First-principles data

1. O interstitial at SiO2/4H-SiC interfaces on the two polar faces, 2.2 Å into the 4H-SiC from interface 2, the C face, (000-1), of 4H-SiC against SiO2, bonded to 3 Si at charge +2, bonded to 1 C + 2 Si at charge -2: hybrid DFT (HSE06) (remark: one site in one model; a metastable level; involves a charge that breaks a bond of the interface's own; this method missed its lab check) transition level above valence band of 4H-SiC (0/-1) 2.98 eV, transition level below conduction band of 4H-SiC (0/-1) 0.15 eV, transition level above valence band of amorphous SiO2 (0/-1) 5.36 eV, transition level below conduction band of amorphous SiO2 (0/-1) 2.11 eV, transition level above valence band of 4H-SiC (-1/-2) 2.96 eV, transition level below conduction band of 4H-SiC (-1/-2) 0.17 eV